compound  space group  case  functional  remark  result  expt.
YBi3O4Se2  Amm2  +1% biaxial strain in the (001) plane, other dimensions held  DFT-r2SCAN  -  frequency of the lowest Γ-point optical mode (negative values denote imaginary frequencies) 29.05 1/cm; ⟨ε∞⟩ 9.093; orientationally averaged refractive index in the long-wavelength limit 3.015  -
Mn₂CoIn  #216  -1.5% equibiaxial strain in (111), other strain components zero  DFT-PBEsol  not the ground state  frequency of the lowest Γ-point optical mode (negative values denote imaginary frequencies) 160.2 1/cm  -
Lu₄SnC₂Bi  #187  -  DFT-HSE06  -  frequency of the lowest Γ-point optical mode (negative values denote imaginary frequencies) 38.27 1/cm  -
Cu₃Si₂  #166  [0001], [1-100] shear strain component = +1.12%  DFT-PBEsol  -  frequency of the lowest Γ-point optical mode (negative values denote imaginary frequencies) 88.18 1/cm  -
K₂InBiCl₆  #146  -  DFT-r2SCAN  -  frequency of the lowest Γ-point optical mode (negative values denote imaginary frequencies) 47.54 1/cm; ⟨ε∞⟩ 3.390; orientationally averaged refractive index in the long-wavelength limit 1.841  -
InSn  #123  under 2 GPa pressure  DFT-PBEsol  -  frequency of the lowest Γ-point optical mode (negative values denote imaginary frequencies) 27.77 1/cm  -
NaYIn2Cl6  R3  on the lattice of NaScIn2Cl6  DFT-r2SCAN  -  frequency of the lowest Γ-point optical mode (negative values denote imaginary frequencies) 16.26 1/cm; ⟨ε∞⟩ 3.587; orientationally averaged refractive index in the long-wavelength limit 1.894; Δn (ne − no) -0.029  -
rhombohedral barium metatitanate  #160  -  DFT-r2SCAN  -  frequency of the lowest Γ-point optical mode (negative values denote imaginary frequencies) 170.6 1/cm; ⟨ε∞⟩ 5.246; orientationally averaged refractive index in the long-wavelength limit 2.290; Δn (ne − no) -0.110  BaTiO3 (P4mm): electronic permittivity 5.76 (square of refractive index), refractive index 2.365 (at 546 nm), size of the birefringence 0.07 (single crystal)